tetragonal Mg<sub>2</sub>ScSn in No. 123, at a pressure of 2 GPa by HISS => lowest zone-center optical phonon frequency (negative if imaginary) 154.3 cm⁻¹
tetragonal K<sub>3</sub>O<sub>4</sub>Cl in No. 139 by SevenNet-0 (machine-learned potential) => lowest zone-center optical phonon frequency (negative if imaginary) -83.16 cm⁻¹
tetragonal CaSn<sub>2</sub>Sb in No. 123 by PBEsol => lowest zone-center optical phonon frequency (negative if imaginary) 56.92 cm⁻¹
orthorhombic Nb<sub>2</sub>Pd in No. 69, +1% biaxial strain parallel to (100) by HSE06 => lowest zone-center optical phonon frequency (negative if imaginary) 72.90 cm⁻¹